First-principles data

TiZrC2 (P4/mmm) by DFT (PBE) → volumetric mass density 5.775 g/cc, average nearest-neighbour interatomic distance 2.265 Å, a-axis lattice constant 3.218 Å, unit-cell parameter c 4.530 Å, ⟨d⟩ from the Zr site to its 6 NNs 2.272 Å
SnZnS2 (P-6m2, no. 187), under 1 GPa by GLLB-SC → mh* (harmonic average over directions) 0.539 m₀
cubic Heusler Mn3Ga, (001) biaxial strain, ε∥ = +1%, ε⊥ = 0 by DFT (PBE) (remark: not the ground state) → average nearest-neighbour interatomic distance 2.507 Å, d_min(Mn–first shell) 2.507 Å, longest Mn bond length in the first coordination shell 2.507 Å
Cd4SSe2Te (Pmm2) by rev-vdW-DF2 → density of electronic states g(E) within roughly 0.2 eV on either side of the Fermi level 0.197 states/eV per atom
WSSe (Pm), -2.4% biaxial strain in the (001) plane by PBE+D3(BJ) (remark: doubtful) → direction-averaged optical dielectric constant 12.43, direction-averaged n(0) 3.525
CrOsO6 (P4/mbm, no. 127) by r2SCAN meta-GGA → volume 11.9 A^3/atom
rhombohedral GeSe (R3m, no. 160) by AM05 → lowest optical phonon frequency at Γ (imaginary shown as negative) 82.38 cm-1
CrMnV2O8 (C2/m, no. 12) by MACE-MPA-0 (machine-learned potential) → volume 12.6 A^3/atom
V3Mn3C (Fd-3m, no. 227) by DFT (PBE) → a-axis lattice constant 10.81 Å
NiO, freestanding sheet, uniaxial strain of -2.4% in the sheet plane, transverse to the shortest primitive vector by rigid-ion Morse (force field) → total energy per atom referenced to zero strain -17.82 meV per atom, in-plane uniaxial stress (+ tensile, − compressive) 0.106 N/m
SnGeSe2 (R-3m, no. 166), -2.4% (0001) biaxial strain by DFT-LDA → total energy per atom referenced to zero strain 8.775 meV per atom, direction-averaged in-plane stress σip (positive for tension) -2.527 GPa
CsCdIBr2 (P4/mmm), on the lattice of CsPbIBr2 by r²SCAN+D3(BJ) (remark: doubtful) → mh* (harmonic average over directions) 1.385 m₀
Ni2GeSi (Pmm2) by MS2 → formation energy per atom -0.28 eV atom⁻¹
RuO2 (P42/mnm, no. 136), uniaxial strain ε = +1% along [001] by PET-MAD-S 1.6 (machine-learned potential) → lowest optical phonon frequency at Γ (imaginary shown as negative) 175.8 cm-1
Cr3Si-type Nb3Pt, uniaxial strain ε = +1% along [110] by DFT (PBEsol) → volumetric mass density 11.64 g/cc, average nearest-neighbour interatomic distance 2.639 Å, d_min(Nb–first shell) 2.560 Å, longest Nb bond length in the first coordination shell 3.165 Å, average lateral strain -0.339 %; vs lab value: unstrained Nb3Pt (Pm-3n): density 11.5 g/cm³
KLiS (P63/mmc, no. 194) by r2SCAN meta-GGA → polycrystalline shear modulus in the Voigt-Reuss-Hill approximation 21.81 GPa, E_Hill 52.52 GPa, second-order elastic constant C11 68.81 GPa, second-order elastic constant C12 16.90 GPa, second-order elastic constant C13 15.33 GPa